First-principles data

## tetragonal Ba4Nb6O13 in P4mm
r2SCAN results
E_form: -2.79 eV per atom